Calculated properties

| Compound | Space group | Case | Method | min. optical phonon freq. at Γ (imag. as negative) [cm⁻¹] |
|---|---|---|---|---|
| LiFeF6 | R-3 | +5.4% shear strain between [0001] and [11-20] | DFT (r2SCAN) | 106.9 |